Nb1 O5 Sb1 (P4/nmm, No. 129), at the lattice parameters of NbVO5 by r2SCAN => K_0 127 GPa
Al1 Mo8 Ni1 Ti2 (P-1, No. 2) by PET-OMat-S (machine-learned potential) => K_0 192 GPa
Al1 Cd1 Cu3 Mg1 (P6_3mc, No. 186) by PBEsol => K_0 108 GPa
Ba5 Zn6 (P-6m2, No. 187) by PBEsol => K_0 26 GPa
ordered WS0.5Se1.5 (P3m1, No. 156) by rev-vdW-DF2 => K_0 53 GPa
Ag1 Al1 Ge1 S4 (I-4, No. 82) by PET-OMAD-S+D3(BJ) (machine-learned potential) => K_0 45 GPa
Cd3 Ir1 Ta4 (Pmmm, No. 47) by PBEsol => K_0 179 GPa
chalcopyrite lithium indium telluride (I-42d, No. 122) by PBEsol => K_0 26 GPa
Al4 Ni1 Rh1 Ru2 (P4mm, No. 99) by PBEsol => K_0 203 GPa
Ag5 Sc1 (C2/m, No. 12) by HSE06 => K_0 86 GPa
ordered Hf0.5Zr0.5GeO4 (C2/m, No. 12) by MACE-MPA-0 (machine-learned potential) => K_0 195 GPa
Cu3 O12 Sn4 Sr1 (Im-3, No. 204) by PBEsol => K_0 185 GPa